crystal & space group & system & theory & remark & result \\
\hline
Zn$_4$SeS$_3$ & P$\bar{4}$3m & boron replacing zinc, ordered alloy & r²SCAN with HSE06 band edges & this method missed its lab check on levels & zero-phonon line for hole capture in charge state -1 2.83 eV; relaxation energy for hole capture in charge state -1 1.43 eV; mean energy of the phonons coupled to hole capture by a centre of charge -1 32 meV; classical barrier ΔE$_b$ for non-radiative hole capture in the -1 charge state 0.34 eV; free-to-bound emission linewidth at 300 K (hole capture in charge state -1) 0.68 eV \\
zinc blende gallium phosphide & - & iridium replacing gallium & HSE & - & zero-phonon line for hole capture in charge state -1 1.34 eV; relaxation energy for hole capture in charge state -1 0.21 eV; mean energy of the phonons coupled to hole capture by a centre of charge -1 30 meV; lower bound on the HR factor for hole capture at charge -1 6.9; classical barrier ΔE$_b$ for non-radiative hole capture in the -1 charge state 1.54 eV; photoluminescence peak energy for radiative recombination of a valence-band hole with the defect in charge state -1 1.13 eV \\
tungsten(VI) oxide (WO$_3$) & P2$_1$/c & strontium replacing tungsten & r²SCAN with HSE06 band edges & - & zero-phonon line for electron capture in charge state +4 2.13 eV; lattice relaxation energy for electron capture by the +4 charge state 0.90 eV; emission FWHM at 300 K for electron capture in charge state +4 0.63 eV \\
rhombohedral Bi2Se3 & R-3m & interstitial Ni & r²SCAN+rVV10 with HSE06 band edges & a lower state may be missing; a charge may not be stable; this method missed its lab check on levels & zero-phonon line for hole capture in charge state +1 0.58 eV \\